Calculated properties

Within r²SCAN on r²SCAN+rVV10 geometries, a Si atom (in F3Si; bonded to 3 F, and to O of the surface) of reacted SiF4 (split into F3Si (on O) and F (on In)) on bare bixbyite In2O3(111) (coverage 0.56 per nm²) (remark: other products may be lower) is found to have a Bader charge of Si (ground state) of 3.25 e, a Bader charge of Si (with the core hole, counting its charge) of 3.56 e and an adsorbate's gain of Bader electrons with the core hole (which overstates the charge transfer) of 0.31.
The zinc–yttrium complex (ZnAl–YAl) in sapphire (aluminium oxide) (charge 0, spin 1/2, about C1 symmetry, nucleus: O with 3 Al at 1.87 to 1.98 Å, with the most spin) was studied in r²SCAN on HSE06 geometries (remark: in a test radical the isotropic part was over 25% off the all-electron value), where its isotropic ¹⁷O hyperfine coupling a equals -81.4 MHz and its axial ¹⁷O hyperfine coupling b (A∥ = a + 2b) equals -94.2 MHz.
Ag (elemental silver) in Fm-3m (fully relaxed (110)[001] shear deformation) was studied in DFT-r2SCAN (remark: past the first instability in r2SCAN), where its volume change (at 17.5% shear strain) equals 2.5 %, its volume change (at 21% shear strain) equals 3.6 %, its volume change (at 23% shear strain) equals 4.1 %, its volume change (at 24.5% shear strain) equals 4.6 %, its volume change (at 26.2% shear strain) equals 5.1 % and its volume change (at 28% shear strain) equals 5.6 %.
Within B3LYP-D4/C-PCM, the TS for Al-N bond rupture in AlCl2(H2O)-NH2 (cluster model of AlN) by aqueous OH⁻ (3 further explicit waters, etchant at 1 mol/L, hydrolysis; at this point: Al-N breaks) is found to have a Al-N distance (bond to the leaving group) of 2.974 Å and a magnitude of the imaginary frequency of 98 cm-1.
Within HISS, Cd on Ga's site in β-Ga2O3 in C2/m (on the Ga site with 6 O neighbours at a mean 2.00 Å, net spin 1 μB at charge 0 and 0 μB at charge -1) (remark: the host also self-traps holes; such barriers missed their lab check, and real ones can be far lower) is found to have a Marcus capture barrier (hole capture at charge -1) of 0.01 eV.
Within r²SCAN ΔSCF on HSE06 geometries, a Si atom (bonded to 4 O at 1.58 to 1.69 Å; 6.6 Å from the defect's centre; 0.9 Å into the amorphous SiO2 from the interface) at an O vacancy with added H (charge +3; 1.4 Å into the amorphous SiO2 from the interface) in a stack of o-phase Hf0.5Zr0.5O2(100) on an amorphous SiO2 layer (remark: atoms' shifts narrowly missed their lab check; one small model of the interface; the alloy is an ordered stand-in; includes a wider rearrangement of the stack; atoms move off their sites; the passivant doesn't stay bonded at the defect; the frozen core made Si's shifts 12% too large in test molecules) is found to have a core-level Si 2p binding-energy shift (relative to the mean line inside the amorphous SiO2 without the defect) of 0.60 eV.
Within optB86b-vdW on r²SCAN geometries, substitutional rhodium on the silicon site (RhSi) in Ti5Si3 (pentatitanium trisilicide) in P63/mcm (remark: not checked against measurements) is found to have a solution energy (against bulk Rh and bulk Si) of 1.17 eV.
The ligand transfer F* + BCl3 → Cl* + BFCl2, which hands Cl to a top Hf atom (originally bonded to 6 F) on non-crystalline HfOF2 (1.39 nm² supercell) was studied in rev-vdW-DF2//r²SCAN+rVV10 (remark: r2SCAN+rVV10 missed its lab check on barriers; a lower path may exist; a more strongly bound state lies off this path; one site of one small amorphous model; the barrier may be largely the molecule's release from another site), where its overall barrier (largest rise from any state to a later one, desorption included) equals 0.42 eV.
An O atom (bonded to 1 In, 1 Ga and 2 Zn; 3.06 Å from the defect) at an O vacancy holding two H (charge +2; as one H on metal and a hydroxyl; the missing O was bonded to 1 In and 2 Zn; nearest metals Zn at 1.9 Å, Zn at 2.0 Å, In at 2.1 Å, In at 3.3 Å and Ga at 3.4 Å) in amorphous 3:1:2 indium-gallium-zinc oxide was studied in DFT-r2SCAN (remark: such values missed their lab check; a learned potential made the glass; the sign means little, as η is near 1), where its quadrupole coupling C_Q of ¹⁷O equals -1.95 MHz and its field-gradient asymmetry η equals 0.90.
Within r²SCAN+rVV10, the band of the bend of OH bonded to Si (the highest in wavenumber of 3 such; one mode per cell) at the reacting site before the step O-H* + O-Hf(OH)3* → (O)2Hf(OH)2* + H2O (earlier: HfCl4 binds at O-H and loses Cl as HCl, then H2O replaces the grafted group's Cl with OH, releasing HCl (three times)) on a-SiO2 with 4.1 surface OH sites per nm² (1.5 nm² surface cell) (remark: such values missed their lab check in r2SCAN+rVV10; one small patch, and a learned potential made the glass) is found to have a harmonic wavenumber of 1128 cm-1 and a harmonic wavenumber with D in place of H of 822 cm-1.
Within r²SCAN with a full core hole, an O atom (of a hydroxyl; neighbours Zn at 2.08 Å (which has 4 O), In at 2.15 Å (6 O), In at 2.32 Å (6 O); H at 0.999 Å; 1.0 Å from the defect) at interstitial H (charge +1; as a hydroxyl; nearest metals In at 2.5 Å, Zn at 2.5 Å, Zn at 2.8 Å, In at 2.9 Å and In at 3.0 Å) in amorphous In-Ga-Zn oxide (In:Ga:Zn = 3:2:1) (1 eV broadening, energy scale calibrated to ZnO's measured peak) (remark: not checked against measurements; a learned potential made the glass) is found to have a peak cross-section of the O K-edge absorption (1st of 3 peaks) of 0.71 Mb, a peak cross-section of the O K-edge absorption (2nd of 3 peaks) of 1.48 Mb and a peak cross-section of the O K-edge absorption (3rd of 3 peaks) of 0.46 Mb.
Within transition-state theory on RPBE with r²SCAN+rVV10's prefactor, a single Fe adatom on bare WC(0001), ending in W (remark: the same calculation in r2SCAN+rVV10 missed its lab check on barriers) is found to have a rate per path of hopping in the easiest direction (25 °C) of 7.5e+07 s⁻¹, a rate per path of hopping in the easiest direction (100 °C) of 6.2e+08 s⁻¹, a rate per path of hopping in the easiest direction (250 °C) of 6.9e+09 s⁻¹ and a rate per path of hopping in the easiest direction (400 °C) of 2.6e+10 s⁻¹.
Mg on Al's site next to a vacancy of Al in wurtzite AlN in P63mc (charge 0, spin 1, about Cs symmetry, nucleus: Mg with 4 N at 2.01 to 2.06 Å, part of the defect, 3.11 Å from the atom with the most spin) was studied in PBEsol on HSE06 geometries (remark: the ground state is unsure; may be spin-contaminated), where its quadrupole coupling eQVzz/h of ²⁵Mg equals 6.25 MHz and its net spin on the atom (in its Voronoi cell) equals -0.002 electrons.
the gas-phase dissociative ionization e⁻ + GaMe2(SiMe3) → GaMe2⁺ + SiMe3 + 2 e⁻ was studied in CCSD(T)//ωB97X-D3(BJ) (remark: not checked against measurements), where its thermochemical threshold energy at 0 K equals 8.95 eV.
Within DD-PBE0 on HSE06 geometries, Ba on Hf's site next to a vacancy of O in monoclinic HfO2 in P21/c (charge -3, spin 1/2, on the O site with 3 Hf at a mean 2.08 Å, about C1 symmetry) is found to have a net spin on all the Ba atoms of 0.02 electrons, a net spin on all the Hf atoms of 0.64 electrons and a net spin on all the O atoms of 0.34 electrons.
Within r²SCAN molecular dynamics, one impact of a neutral 25 eV Cl atom on Si(100)-(2×1) with F-saturated dimers (1 F on each dimer Si) (along the normal, straight-in line passing 1.31 Å from Si (z = −2.5 Å) and 0.63 Å from Si (z = −3.9 Å), z from the top, slab at 0 K, depth convention positive below the host's highest atom) (remark: one trajectory, not a mean) is found to have a kinetic energy of the projectile (at 33.2 fs) of 25.47 eV, a kinetic energy of the projectile (at 38.6 fs) of 24.39 eV, a kinetic energy of the projectile (at 62.6 fs) of 5.89 eV, a kinetic energy of the projectile (at 125.6 fs) of 0.80 eV, a kinetic energy of the projectile (at 237.1 fs) of 1.14 eV and a kinetic energy of the projectile (at 343.9 fs) of 0.15 eV.